DFT results

bare TiN(100) surface, ordered monolayer of the alkyne C20H38 (R-C≡CH → RCC* + ½ H2, R = octadecyl), surface density 3.2 molecules per nm², 2 in each cell; r2SCAN+rVV10 on rev-vdW-DF2 geometries (remark: not checked against measurements); energy change per molecule on reaction of the gas with the uncoated surface (negative if energy is released): -2.03 eV; WF of the uncoated surface: 2.79 eV
a-Ga2O3, H atom (of a hydroxyl; nearest O at 0.973 and 2.11 Å; its O has Ga at 1.89 Å (which has 4 O), Ga at 1.92 Å (4 O)) at interstitial H (charge +1; as a hydroxyl; nearest metals Ga at 2.4 Å, Ga at 2.5 Å, Ga at 2.7 Å, Ga at 3.0 Å and Ga at 3.5 Å); LAK on r2SCAN geometries (remark: such values missed their lab check, which had only other elements; a learned potential made the glass; includes a lasting rearrangement of the glass); ²H C_Q: 0.271 MHz; η (EFG): 0.08
(0001) surface of β-Si3N4 bearing 6.0 NH2 and 6.0 NH per square nanometer, band of the rock of NH2 bonded to Si (the lower in wavenumber of 2 such; 2 modes per cell) at the reacting site after the step N-H* + MoF6 → N-MoF5* + HF, simulation cell of 1.5 nm²; DFT-PBEsol (remark: not checked against measurements; other bonds also changed, which the equation doesn't show; the product may have lower forms; rough, from few k-points); sum of the two in-plane components of the infrared intensity per cell: 410 km/mol
reaction 1/2 [Cu(iPr-amd)]2(g) + 7/6 AlI3(g) → Cu(s) + 7/6 AlI(g) + CH3CH(CH3)NCHCH3(g) + 2/3 CH2CCH2(g) + HCN(g) + 7/3 HI(g), iPr-amd: N,N'-diisopropylacetamidinate; ωB97M(2) with measured sublimation enthalpies (remark: the same calculation in ωB97M-V missed its lab check); change in enthalpy on reaction, ΔH, at 298 K: 7.33 eV
cubic scandium sesquioxide [Ia-3], H_i-N_O associate, most stable configuration of each charge state; hybrid DFT (HSE06) (remark: the pair may not be bound; not checked against measurements); trap level Et − Ev (0/3+): 1.37 eV; pressure coefficient of the energy separation from the VBM up to the (+3/0) level: -14 meV/GPa; d[EC − ε(+3/0)]/dP: 22 meV/GPa
the gas-phase reaction Cu(hfac)(PF3) → Cu(hfac) + PF3, hfac: hexafluoroacetylacetonato; a collision-limit estimate on ωB97M(2)//PBE0-D3(BJ) (remark: not checked against measurements); log10 of an upper bound on the high-pressure rate constant in s⁻¹ at 200 °C: 1.1
tetragonal germanium(IV) oxide, point defect Pt_Ge, spin state with total moment 1 μB for defect charge +1 and 0 μB for defect charge 0; DFT (r2SCAN); ΔQ in the one-dimensional configuration coordinate diagram (+1/0): 0.74 amu^½ Å; largest shift in atomic position between the relaxed +1 and 0 charge states: 0.04 Å
ordered Hf0.5Zr0.5O2 [Pc], Ta_Hf-Si_Hf associate, polar orthorhombic phase, Hf and Zr in alternate (001) planes, charge 0, spin 1/2, about C1 symmetry, nucleus: O with 1 Ta at 1.95 Å and 2 Zr at 2.03 to 2.11 Å, 1.95 Å from the atom with the most spin; r2SCAN on HSE06 geometries (remark: this charge is never the stable one; in a test radical the isotropic part was over 25% off the all-electron value); isotropic hyperfine parameter a for ¹⁷O: 1.41 MHz; uniaxial hyperfine constant b of the oxygen-17 nucleus (A∥ = a + 2b): -1.79 MHz
the gas-phase insertion PtCl2(CO)2 + GeH2 → Pt(GeH2Cl)Cl(CO)2; PW6B95-D3(BJ)//ωB97X-D3(BJ) (remark: the same calculation in ωB97M-V missed its lab check on transition metals' reaction enthalpies); 298 K reaction enthalpy: -264.8 kJ mol⁻¹
Ge [Fd-3m], S on Ge's site at the perfect screw dislocation, Burgers vector 1/2⟨110⟩, line along ⟨110⟩, core structure: glide set, reconstructed with a double period, one defect per 16.1 Å of line; DFT (r2SCAN); shortest interatomic distance to S at the core in charge state 0: 2.31 Å; Löwdin charge on S at the dislocation core in charge state 0: -0.26 e; distance r from the core center, most stable site, charge state 0: 0.9 Å; excess Voronoi volume of its most stable site in the clean dislocation core, for charge state 0: 5.5 %
an SnS-type monolayer of Sn2SeTe (Sn and Se above, Sn and Te below), uniform polarization reversal at fixed lattice; r2SCAN+rVV10 (remark: not checked against measurements); activation barrier for polarization switching: 71.33 meV per 4-atom cell
N solute at the Σ9 (114)[1-10] STGB in bcc W, interstitial, 4.69 solute atoms/nm²; PBEsol + spin-orbit coupling + Landauer transport (remark: the same calculation in r2SCAN missed its lab check on pure metals' clean boundaries; the solute changed the boundary's structure; the functionals differ widely on the added resistance; may not be converged); segregation-induced change in GB specific resistance: 0.16 fΩ m²; resistance–area product (RA): 1.76 fΩ m²; mean electron reflection probability: 58.7 %; Landauer conductance divided by cross-sectional area: 0.3335 ×10¹⁵ S/m²
zinc-blende InAs [F-43m], W on In's site, charge +1, 2 unpaired electrons, no free-carrier scattering, 1e20 defects/cm³, 300 K, relaxation-time approximation; HSE06 (partly with r2SCAN force constants) + T-matrix and Boltzmann transport (remark: the same calculation in r2SCAN missed its lab check on dopants that give free carriers; the defect's scattering is probably a little low; leaves out scattering by the defect's spin or reorientation); cut-off frequency below which phonon modes account for 50% of the lattice heat conduction: 1.0 THz; MFP at the 50% point of the phonon thermal conductivity accumulation function: 390 nm
amorphous HfO2 with 6.7 OH groups/nm², Cl atom (bonded to In; accepting an H bond from O; one of 2 alike) of intact adsorbed InCl3, surface coverage 0.84 nm⁻²; r2SCAN ΔSCF on r2SCAN+rVV10 geometries (remark: its lab check passed, but had no case like this; one small patch, and a learned potential made the glass); Cl 2p3/2 binding energy (referenced to the vacuum level of the adsorbate-free surface, calibrated to one measured line): 203.18 eV
aqueous cleavage of the Ge-O bond of Ge(GeH3)3-OH (a cluster model of germanium) by F⁻, 1 M etchant, 3 more waters treated explicitly, associative channel; LC-ωPBE-D3(BJ)/SMD//B3LYP-D4 (remark: this method missed its lab check); free energy of the product complex with respect to the isolated reactants at 25 °C: 83.1 kJ mol⁻¹
initially bare NiSi(010), in the setting Pnma, whose b is the shortest axis, after adsorbing 0.9 S per nm², 1.13 nm² cell; r2SCAN+rVV10 (remark: a rebuilt layer, which a real surface needn't reach; from a provisional projection; the starting surface has a lower form); mean ICOHP of the intact Ni–Si back bonds before modification, for surface Ni bonded to 1 S of the added atoms: -1.97 eV; final-state average ICOHP of the unbroken back bonds to Si of surface Ni atoms having 1 added S neighbors: -2.08 eV